| crystal | symmetry | method | VB1–VB2 splitting [eV] |
|---|---|---|---|
| TlAg3ZrTe4 | P-43m | r2SCAN+rVV10 | 0.00 |
| CaPdO<sub>3</sub> | Imma | r²SCAN | 0.32 |
| C<sub>8</sub>H<sub>20</sub>N<sub>2</sub>O<sub>9</sub> | C2/c | r2SCAN+rVV10 | 0.00 |
| C<sub>4</sub>H<sub>4</sub>N<sub>8</sub> | P2<sub>1</sub>/c | r2SCAN+rVV10 | 0.00 |
| Cu<sub>10</sub>Hg<sub>3</sub>Zn<sub>2</sub>Sn<sub>5</sub>S<sub>20</sub> | C2 | r²SCAN | 0.00 |
| C<sub>9</sub>H<sub>18</sub>O<sub>5</sub> | P2<sub>1</sub> | r2SCAN+rVV10 | 0.01 |